When Hf substituting for Ca in CaAgGe2 [Pnma] (1 in 8) is calculated with rev-vdW-DF2, the D(E) averaged from about 0.4 eV below to about 0.4 eV above E_F is 0.263 states/eV per atom.
We ran vdW-DF2 on a neutral Au vacancy in Mg3AuN [Pm-3m] (40-atom cell) and found that its D(E) averaged from about 0.4 eV below to about 0.4 eV above E_F is 0.330 states/eV per atom.
We ran r2SCAN on monoclinic Hf2NbVN4 [Cm] and found that its D(E) averaged from about 0.4 eV below to about 0.4 eV above E_F is 0.249 states/eV per atom.
We ran r2SCAN on Co substituting for Zn in Hf4ZnGaN2 [P-6m2] (1 in 4) and found that its D(E) averaged from about 0.4 eV below to about 0.4 eV above E_F is 0.376 states/eV per atom.
We ran r²SCAN+SOC on tetragonal PtCu5 [P4/mmm] and found that its D(E) averaged from about 0.4 eV below to about 0.4 eV above E_F is 0.380 states/eV per atom.
We ran r²SCAN+SOC on Hf_{Ag} in hcp Ag (substituted fraction x = 1/36) and found that its D(E) averaged from about 0.4 eV below to about 0.4 eV above E_F is 0.309 states/eV per atom.
When trigonal Hf2S [P-3m1] is calculated with HSE06, the D(E) averaged from about 0.4 eV below to about 0.4 eV above E_F is 0.242 states/eV per atom.
When neutral V_{Pd} (site 4 of 5) in tetragonal TiPd14Sn [P4/mmm] (supercell of 32 atoms) is calculated with r²SCAN+D3(BJ)-ATM, the D(E) averaged from about 0.4 eV below to about 0.4 eV above E_F is 0.893 states/eV per atom.
When hexagonal CaRh3Ga2 [P6/mmm] is calculated with r2SCAN, the D(E) averaged from about 0.4 eV below to about 0.4 eV above E_F is 0.534 states/eV per atom.
When monoclinic Al2AsSb [Cm] is calculated with HSE06, the D(E) averaged from about 0.4 eV below to about 0.4 eV above E_F is 0.243 states/eV per atom.
When neutral Te_{Sn} in tetragonal MgCu2SnTe4 [P-42m] (supercell of 32 atoms) is calculated with r2SCAN, the D(E) averaged from about 0.4 eV below to about 0.4 eV above E_F is 0.179 states/eV per atom.
When Be_{Ru} in B2 TiRu [Pm-3m] (substituted fraction x = 1/16) is calculated with r2SCAN, the D(E) averaged from about 0.4 eV below to about 0.4 eV above E_F is 0.284 states/eV per atom.
When Ga_{Al} in cubic HfFePtAl [F-43m] (substituted fraction x = 1/8) is calculated with PBEsol, the D(E) averaged from about 0.4 eV below to about 0.4 eV above E_F is 0.504 states/eV per atom, the electron spin polarization in an energy window around E_F is 41.36 %, the net spin magnetization integrated over the cell is 7.959 μB and the maximum spin magnetic moment on a single atom is 1.111 μB.
When monoclinic MgPd7Sb2As2 [C2/m] is calculated with r²SCAN+rVV10+SOC, the D(E) averaged from about 0.4 eV below to about 0.4 eV above E_F is 0.428 states/eV per atom.
When Re_{Pt} (next to 3 Pt and 3 Te) in mitrofanovite Pt3Te4 (substituted fraction x = 1/12) is calculated with AM05, the D(E) averaged from about 0.4 eV below to about 0.4 eV above E_F is 0.384 states/eV per atom.
When Cu substituting for Ti in TiS2 [P-3m1] (1 in 9) is calculated with HSE06+D3(BJ), the D(E) averaged from about 0.4 eV below to about 0.4 eV above E_F is 0.197 states/eV per atom, the electron spin polarization in an energy window around E_F is 13.15 %, the net spin magnetization integrated over the cell is 2.149 μB and the maximum spin magnetic moment on a single atom is 0.564 μB.
We ran PBEsol on orthorhombic YbMgSi [Pnma] and found that its D(E) averaged from about 0.4 eV below to about 0.4 eV above E_F is 4.786 states/eV per atom.
We ran PBEsol on Nb_{Ta} in rhombohedral Ti3TaC2N2 [R-3m] (substituted fraction x = 1/4) and found that its D(E) averaged from about 0.4 eV below to about 0.4 eV above E_F is 0.362 states/eV per atom.
When monoclinic VMoS3Se [Cm] is calculated with SOGGA11, the D(E) averaged from about 0.4 eV below to about 0.4 eV above E_F is 0.410 states/eV per atom, the electron spin polarization in an energy window around E_F is -7.74 % and the maximum spin magnetic moment on a single atom is 0.448 μB.
When neutral Al_{Au} in tetragonal Y3Au2Al [P4/mmm] (supercell of 24 atoms) is calculated with TM, the D(E) averaged from about 0.4 eV below to about 0.4 eV above E_F is 0.643 states/eV per atom.
We ran OFR2 on Pb_{Ti} (site 4 of 4) in monoclinic HfTi4NbN6 [Pm] (substituted fraction x = 1/8) and found that its D(E) averaged from about 0.4 eV below to about 0.4 eV above E_F is 0.372 states/eV per atom.
When Sb_{Co} (6-fold site) in cubic Hf4Co7Ge6 [Im-3m] (substituted fraction x = 1/14) is calculated with LDA, the D(E) averaged from about 0.4 eV below to about 0.4 eV above E_F is 0.709 states/eV per atom.
We ran r2SCAN on Zn_{Ca} in cubic Ca3AlO [Pm-3m] (substituted fraction x = 1/24) and found that its D(E) averaged from about 0.4 eV below to about 0.4 eV above E_F is 0.485 states/eV per atom.
We ran PBEsol on Ni substituting for Fe in W2FeB2 [P4/mbm] (1 in 6) and found that its D(E) averaged from about 0.4 eV below to about 0.4 eV above E_F is 0.506 states/eV per atom, its electron spin polarization in an energy window around E_F is -29.18 %, its net spin magnetization integrated over the cell is 7.962 μB and its maximum spin magnetic moment on a single atom is 1.527 μB.